Simulation summary

* SnAg2Te2Se (Cmc21, No. 36): r2SCAN with spin-orbit coupling electronic band gap (r2SCAN meta-GGA, SOC included) 0.09 eV
* MgCu2GeTe4 (I-42m, No. 121): r2SCAN with spin-orbit coupling electronic band gap (r2SCAN meta-GGA, SOC included) 0.22 eV